r²SCAN predicts that Ba3BiSnO4 (C2/m) has a volumetric mass density of 7.01 g/cm³, an energy relative to competing phases of 160 meV per atom, a cohesive energy (E_coh) of 4.69 eV atom⁻¹ and a D(E_F) of 0.18 per eV per atom.
r2SCAN+rVV10 gives N2 O7 W1 (P21) an average volume per atom of 13 A^3/atom.
r²SCAN predicts that Fe2Al2Si3 (Pc) (remark: the magnetic order is undecided) has a magnetic moment of 0.0 Bohr magnetons per atom.
r2SCAN+rVV10 gives Hg1 Mo1 Se2 (P-6m2) an average volume per atom of 24 A^3/atom.
r2SCAN+rVV10 predicts that As1 La1 Mg2 S5 (Cc) has a magnetic moment of 0.0 Bohr magnetons per atom.
r2SCAN+rVV10 predicts that O5 Si1 Sn2 Zn1 (P-1) has a calculated E_g of 2.5 eV.
r2SCAN+rVV10 gives Pb3O2 (P21/m) an average volume per atom of 23 A^3/atom.
r2SCAN+rVV10 predicts that Mn1 Te2 Ti1 (P-3m1) has an average volume per atom of 24 A^3/atom.
GGA-PBEsol gives MnTh2N3 (Immm) a volumetric mass density of 11.16 g/cm³, an energy relative to competing phases of -51 meV per atom and a D(E_F) of 0.21 per eV per atom. Measurements on MnTh2N3 (Immm) find a density of 10.796 g/cm³ (U2CrN3 type, X-ray density, X-ray diffraction).
HSE predicts that potassium metatitanate (Cmcm) has a calculated smallest valence-to-conduction band separation at the same k-point of 5.18 eV.
r²SCAN gives the (11-20) surface of Na2Hg3Ge2 (R-3m) a surface energy per unit area of 0.2 J/m^2.
r2SCAN+DMFT on the frontier bands at 600 K with U = 3.1 eV and J = 0.32 eV, paramagnetic gives Y2Mo2O7 (I41/a) (u: 3.1, j: 0.32, bands: r2scan, kelvin: 600) a single-axis long-lived local moment of the paramagnetic phase with the frontier bands treated in DMFT of 2 μB.